Computed values

crystal  case  functional  remark  result
HF₂⁻-induced splitting of the Hf–O bond in a water-solvated hafnium silicate cluster (Hf(OSiH₃)₂(OH)-OSiH₃)  pathway with the entering group first bound to the metal, at 1 M etchant with 3 more explicit waters  r²SCAN-D4/SMD//B3LYP-D4  this method missed its lab check; the change with temperature is unreliable; the metal has fewer neighbors than in many solids, so may react far more easily than its film; the metal may hold too few waters; ωB97M-V's barriers on metals are below measured ones; forms with a further bridge, which can be much lower, were left out  log10 k (Eyring, per bond, k in s⁻¹, 80 °C, 1 M etchant) 4.1
W-N scission by OH⁻ at an oxidized W nitride surface (aqueous, cluster model WO₂(OH)-NHWO₂OH)  hydrolysis reaction, 3 additional explicit waters, etchant concentration 1 mol/L  PBE0-D3(BJ)/SMD//B3LYP-D4  this method missed its lab check; the change with temperature is unreliable; the metal has fewer neighbors than in many solids, so may react far more easily than its film; the metal may hold too few waters; ωB97M-V's barriers on metals are below measured ones; forms with a further bridge, which can be much lower, were left out  log10 k (Eyring, per bond, k in s⁻¹, 80 °C, 1 M etchant) 11.6
Si-N bond scission by aqueous HCl in Si(NHSiH₃)₂F-NHSiH₃ (a model cluster for Si3N4)  reactants plus 3 explicit H2O, preformed etchant complex conc. 1 M, associative mechanism  LC-ωPBE-D3(BJ)/SMD//B3LYP-D4  this method missed its lab check; the change with temperature is unreliable; ωB97M-V's Si-N barriers are far below those from measured etch rates  log10 of the Eyring rate constant per bond (s⁻¹) at 80 °C and 1 M preassociated etchant 3.7
the aqueous cleavage of the Si-C bond of Si(OH)3-CH3 (a cluster model of a low-k organosilicate) by OH⁻  no further explicit waters, etchant at 1 mol/L, associative path  ωB97M-V/C-PCM//B3LYP-D4  this method missed its lab check; the change with temperature is unreliable; B3LYP-D4 and ωB97M-V disagree, so the saddle may be misplaced; with so few waters the barrier may be far off  log10 k (Eyring, per bond, k in s⁻¹, 80 °C, 1 M etchant) -2.0
Ge–H oxidation reaction of Ge(GeH₃)₂(OH)-H (a model cluster for germanium) with the HO₂⁻ ion in aqueous solution  3 extra explicit waters, c(etchant) = 1 mol/L, oxidation in one step  r²SCAN-D4/SMD//B3LYP-D4  this method missed its lab check; the change with temperature is unreliable; another saddle is lower in this method; ωB97M-V's barriers for Ge and SiGe are far above those from measured etch rates  log10 k (Eyring, per bond, k in s⁻¹, 80 °C, 1 M etchant) 1.0
aqueous-phase acidic hydrolysis of the silicon–nitrogen bond by H₃O⁺ in silicon nitride modeled as the SiF₃-NHSiF₃ cluster  with 3 extra explicit water molecules and 1 M etchant, via an associative route  r²SCAN-D4/SMD//B3LYP-D4  this method missed its lab check; the change with temperature is unreliable; probably too high, as the hydronium must stay beside the bond; ωB97M-V's Si-N barriers are far below those from measured etch rates  log10 k (Eyring, per bond, k in s⁻¹, 80 °C, 1 M etchant) 5.1; log10 k (Eyring, per bond, k in s⁻¹, 160 °C, 1 M etchant) 4.7
hydrolysis of SiF₃-OSi(CH₃)₃ at the Si-O bond by H2O in water (cluster model of a silylated oxide or low-k film)  +3 explicit H2O, pure H2O, associative  PBE0-D3(BJ)/SMD//B3LYP-D4  this method missed its lab check; the change with temperature is unreliable  per-bond log10 TST rate (rate in s⁻¹) in water alone at T = 80 °C 4.8; per-bond log10 TST rate (rate in s⁻¹) in water alone at T = 160 °C 4.7
aqueous cleavage of the Si-Si bond of SiH-Si at a corner of a ten-atom cage cut from silicon and capped with H, as on a (111) face (a cluster model of silicon) by F⁻ with NH4⁺  explicit solvation by 3 extra waters, 1 molar etchant in preassociated form, direct channel, not via an adduct  LC-ωPBE-D3(BJ)/SMD//B3LYP-D4  this method missed its lab check; the change with temperature is unreliable; rough, as its top isn't a saddle; B3LYP-D4 and ωB97M-V disagree, so the saddle may be misplaced  log10 of the Eyring rate constant per bond (s⁻¹) at 80 °C and 1 M preassociated etchant -9.0
Si–N bond cleavage by aqueous OH⁻ in the silicon nitride cluster model Si(NH₂)₂(OH)-NHSiH₃  with 2 extra explicit water molecules and 1 M etchant, via an associative route  DLPNO-CCSD(T)/CBS//B3LYP-D4 plus ωB97M-V/SMD solvation  this method missed its lab check; the change with temperature is unreliable; ωB97M-V's Si-N barriers are far below those from measured etch rates  log10 k (Eyring, per bond, k in s⁻¹, 80 °C, 1 M etchant) 2.5
HF-induced Ge-H bond rupture in the Ge(SiH₃)₃-H cluster of SiGe, with H₃O⁺, in water  explicit solvation by 3 extra waters, 1 molar etchant in preassociated form, direct channel, not via an adduct  ωB97M-V/C-PCM//B3LYP-D4  this method missed its lab check; the change with temperature is unreliable; ωB97M-V's barriers for Ge and SiGe are far above those from measured etch rates  log10 of the Eyring rate constant per bond (s⁻¹) at 80 °C and 1 M preassociated etchant -10.6
aqueous cleavage of the Si-N bond of Si(OPO(OH)2)(OH)2-NHSiH3 (a cluster model of nitride in phosphoric acid) by HF with H3PO4  reactants plus 3 explicit H2O, preformed etchant complex conc. 1 M, associative mechanism  r²SCAN-D4/SMD//B3LYP-D4  this method missed its lab check; the change with temperature is unreliable; ωB97M-V's Si-N barriers are far below those from measured etch rates  log10 of the Eyring rate constant per bond (s⁻¹) at 80 °C and 1 M preassociated etchant 4.3; log10 of the Eyring rate constant per bond (s⁻¹) at 160 °C and 1 M preassociated etchant 5.9
aqueous Si-Si bond cleavage of SiF-Si by HF₂⁻ plus NH₄⁺, ten-atom silicon cage capped with H, corner site, as on the (111) face (cluster model)  reactants plus 3 explicit H2O, preformed etchant complex conc. 1 M, associative mechanism  LC-ωPBE-D3(BJ)/SMD//B3LYP-D4  this method missed its lab check; the change with temperature is unreliable  log10 of the Eyring rate constant per bond (s⁻¹) at 80 °C and 1 M preassociated etchant -4.6
the aqueous oxidation of the Si-H bond of SiH2(SiH3)-H (a cluster model of silicon) by H2SO5  3 further explicit waters, etchant at 1 mol/L, its parts already together, one-step oxidation  r²SCAN-D4/SMD//B3LYP-D4  this method missed its lab check; the change with temperature is unreliable; B3LYP-D4 and ωB97M-V disagree, so the saddle may be misplaced  log10 of the Eyring rate constant per bond (s⁻¹) at 80 °C and 1 M preassociated etchant 0.3; log10 of the Eyring rate constant per bond (s⁻¹) at 130 °C and 1 M preassociated etchant 1.0
the aqueous cleavage of the Ti-N bond of TiF3-NHTi(OH)3 (a cluster model of the oxidised surface of a nitride of Ti) by H2O2 (keeping its O-O bond)  3 further explicit waters, etchant at 1 mol/L, a path on which the metal first binds the new group  r²SCAN-D4/SMD//B3LYP-D4  this method missed its lab check; the change with temperature is unreliable; the metal has fewer neighbors than in many solids, so may react far more easily than its film; the metal may hold too few waters; ωB97M-V's barriers on metals are below measured ones; forms with a further bridge, which can be much lower, were left out  log10 k (Eyring, per bond, k in s⁻¹, 80 °C, 1 M etchant) 8.5
Si–N bond cleavage in the silicon nitride cluster model Si(NH₂)₂(OH)-NH₂ by two HF molecules in aqueous solution  reactants plus 3 explicit H2O, preformed etchant complex conc. 1 M, associative mechanism  PBE0-D3(BJ)/SMD//B3LYP-D4  this method missed its lab check; the change with temperature is unreliable; ωB97M-V's Si-N barriers are far below those from measured etch rates  log10 of the Eyring rate constant per bond (s⁻¹) at 80 °C and 1 M preassociated etchant 6.0
aqueous reaction of water with the GeO₂ model cluster Ge(OH)₃-OGe(OH)₃ that breaks the Ge–O bond  +2 explicit H2O, pure H2O, associative  r²SCAN-D4/SMD//B3LYP-D4  this method missed its lab check; the change with temperature is unreliable  per-bond log10 TST rate (rate in s⁻¹) in water alone at T = 80 °C 5.0; per-bond log10 TST rate (rate in s⁻¹) in water alone at T = 160 °C 4.4
Si-H bond oxidation by aqueous ClO⁻ (SiGe cluster model Si(GeH₃)₃-H)  stepwise oxidation mechanism, 3 additional explicit waters, etchant concentration 1 mol/L  r²SCAN-D4/SMD//B3LYP-D4  this method missed its lab check; the change with temperature is unreliable; only the oxidant's O transfer was searched, and its Cl transfer may be much faster  log10 k (Eyring, per bond, k in s⁻¹, 80 °C, 1 M etchant) 3.8
aqueous-phase scission of the tungsten–oxygen bond in WO₂(OH)-OWO₂OH (a molecular model for WO₃) by the HF₂⁻ ion  pathway with the entering group first bound to the metal, at 1 M etchant with 6 more explicit waters  PBE0-D3(BJ)/SMD//B3LYP-D4  this method missed its lab check; the change with temperature is unreliable; the metal has fewer neighbors than in many solids, so may react far more easily than its film; the metal may hold too few waters; ωB97M-V's barriers on metals are below measured ones; forms with a further bridge, which can be much lower, were left out  log10 k (Eyring, per bond, k in s⁻¹, 80 °C, 1 M etchant) 4.6
the aqueous cleavage of the Si-Ge bond of SiF3-Ge(SiH3)3 (a cluster model of SiGe) by water  3 further explicit waters, in pure water, associative path  LC-ωPBE-D3(BJ)/SMD//B3LYP-D4  this method missed its lab check; the change with temperature is unreliable; ωB97M-V's barriers for Ge and SiGe are far above those from measured etch rates  per-bond log10 TST rate (rate in s⁻¹) in water alone at T = 80 °C 0.9; per-bond log10 TST rate (rate in s⁻¹) in water alone at T = 160 °C 1.6
aqueous-phase Si–H bond breaking induced by F⁻ in the Si(SiH₃)₃–H cluster representing Si  +1 explicit H2O, [etchant] = 1 M, associative route  DLPNO-CCSD(T)/CBS//B3LYP-D4 plus ωB97M-V/SMD solvation  this method missed its lab check; the change with temperature is unreliable; with so few waters the barrier may be far off  log10 k (Eyring, per bond, k in s⁻¹, 80 °C, 1 M etchant) 0.3
aqueous oxidation of the Si-P bond of SiH2(OH)-PH2 (a cluster model of phosphorus-doped silicon) by peracetic acid with HF  stepwise oxidation mechanism, with 3 additional explicit waters, etchant as a preformed complex at 1 M  LC-ωPBE-D3(BJ)/SMD//B3LYP-D4  this method missed its lab check; the change with temperature is unreliable; a lower path may exist  log10 of the Eyring rate constant per bond (s⁻¹) at 80 °C and 1 M preassociated etchant -3.5
Zr–N bond cleavage in Zr(OH)₃-NHZr(OH)₃ (a cluster model of an oxidized zirconium nitride surface) by HF in aqueous solution  pathway with the entering group first bound to the metal, at 1 M etchant with 3 more explicit waters  PBE0-D3(BJ)/SMD//B3LYP-D4  this method missed its lab check; the change with temperature is unreliable; the metal has fewer neighbors than in many solids, so may react far more easily than its film; the metal may hold too few waters; ωB97M-V's barriers on metals are below measured ones; forms with a further bridge, which can be much lower, were left out  log10 k (Eyring, per bond, k in s⁻¹, 80 °C, 1 M etchant) 5.5
the aqueous cleavage of the Si-O bond of Si(CH3)(OH)2-OSiH3 (a cluster model of a low-k organosilicate) by HF  2 further explicit waters, etchant at 1 mol/L, associative path  LC-ωPBE-D3(BJ)/SMD//B3LYP-D4  this method missed its lab check; the change with temperature is unreliable  log10 k (Eyring, per bond, k in s⁻¹, 80 °C, 1 M etchant) 0.4
the aqueous oxidation of the Ge-Ge bond of Ge(OGeH3)(GeH3)2-GeH3 (a cluster model of germanium under its native oxide) by HO2⁻  3 further explicit waters, etchant at 1 mol/L, multistep oxidation  PBE0-D3(BJ)/SMD//B3LYP-D4  this method missed its lab check; the change with temperature is unreliable; ωB97M-V's barriers for Ge and SiGe are far above those from measured etch rates  log10 k (Eyring, per bond, k in s⁻¹, 80 °C, 1 M etchant) 1.3